Computed values

compound & space group & method & density [g cm⁻³] & energy relative to competing phases [meV/atom] & cohesive energy per atom [eV atom⁻¹] & electronic DOS g(E$_F$) [per eV per atom] \\
\hline
Al$_2$Ag$_4$Ca & #139 & r²SCAN & 6.73 & 14 & 3.19 & 0.29 \\